Calculated properties

* AuSn2Sb2 (Pbam): r²SCAN+rVV10 volume per atom 26.0 Å³/atom